Calculated properties

When trigonal BiSn2Au6Ni3 (P3m1) is calculated with HSE03, the calculated band-gap energy is 0.00 eV.

We ran HSE06 on orthorhombic cadmium stannate and found that its calculated band-gap energy is 2.01 eV.

When tetragonal ordered RuMoSi1.5Ge0.5 (P4mm) (on the lattice of Co2Mo2Si3Ge) is calculated with BEEF-vdW, the calculated band-gap energy is 0.00 eV.

When orthorhombic PbSiOSe2 (P212121) is calculated with r2SCANh, the calculated band-gap energy is 2.43 eV.

We ran HSE06 on monoclinic Al5BNP3As2 (Pm) (+1% biaxial strain in the (100) plane) and found that its calculated band-gap energy is 0.69 eV.

When orthorhombic Ni3Co2Si10 (Immm) (+1.2% biaxial strain in the (001) plane) is calculated with PBEsol, the calculated band-gap energy is 0.00 eV.

When rhombohedral InLuSe2 (R3m) (on the lattice of ScInSe2) is calculated with HSE06, the calculated band-gap energy is 0.63 eV.

We ran rVV10 on monoclinic C5H8Se3 (C2/c) and found that its calculated band-gap energy is 1.51 eV.

We ran PBEsol+DMFT on hexagonal Ir2Nb (P6/mmm) and found that its calculated band-gap energy is 0.00 eV.

When hexagonal TlBa2PCl2 (P-6m2) (-1.5% uniaxial strain along [1-100]) is calculated with PBE0@PBE, the calculated band-gap energy is 2.00 eV.

When monoclinic ordered Ga0.5Al0.5N (Cm) is calculated with HSE06@PBE, the calculated band-gap energy is 4.27 eV.

When LiTaS3 (Pnma) (+3% biaxial strain in the (010) plane, other dimensions held) is calculated with GW (G₀W₀@r2SCAN), the calculated band-gap energy is 2.00 eV.

We ran PBEsol on MoRh3Pt4 (I4/mmm) and found that its calculated band-gap energy is 0.00 eV.

When CaBeZn2S4 (I-42m) is calculated with HSE06, the calculated band-gap energy is 3.50 eV.

When hexagonal ordered Zr1.5Ti1.5Ga (P-6m2) is calculated with r2SCAN-L, the calculated band-gap energy is 0.00 eV.

We ran rev-vdW-DF2 on LaF2I (R-3m) (+1.5% biaxial strain in the (0001) plane) (remark: doubtful: two programs disagree under rev-vdW-DF2) and found that its calculated band-gap energy is 3.23 eV.

We ran PBEsol on orthorhombic MoTa2W6Nb3 (Immm) and found that its calculated band-gap energy is 0.00 eV.

When trigonal Gd2CN2O2 (P-3m1) is calculated with DSH, the calculated band-gap energy is 5.83 eV.

When orthorhombic In5CuNi2 (Imm2) (at 12 GPa) is calculated with WC, the calculated band-gap energy is 0.00 eV.

We ran PBEsol+DMFT on tetragonal AlNi6Te2 (I4mm) and found that its calculated band-gap energy is 0.00 eV.

When orthorhombic NiPtPd2Si4 (Amm2) is calculated with PBEsol, the calculated band-gap energy is 0.00 eV.

When tetragonal MnLaNP (P4/nmm) (+3% biaxial strain in the (001) plane, other dimensions held) is calculated with PBEsol+DMFT, the calculated band-gap energy is 0.00 eV.

We ran LDA on Zr3Bi2Sb (Cmcm) (-4.5% uniaxial strain along [010], other dimensions held) and found that its calculated band-gap energy is 0.00 eV.

We ran LDA on NbGaF3 (Pm-3m) and found that its calculated band-gap energy is 0.00 eV.